DFT results

Te substituting for C (Te_C) in 3C-SiC (charge +1, 1 unpaired electron, no free-carrier scattering) was studied in HSE06 (partly with r2SCAN force constants) + T-matrix and Boltzmann transport (remark: the same calculation in r2SCAN missed its lab check on dopants that give free carriers; the defect's scattering is probably a little low; leaves out scattering by the defect's spin or reorientation; may not be converged in the phonon mesh), where its lattice thermal conductivity at 300 K (1e17 defects/cm³) equals 535 W/(m K), its lattice thermal conductivity at 300 K (1e18 defects/cm³) equals 499 W/(m K), its lattice thermal conductivity at 300 K (1e19 defects/cm³) equals 385 W/(m K) and its lattice thermal conductivity at 300 K (1e20 defects/cm³) equals 182 W/(m K).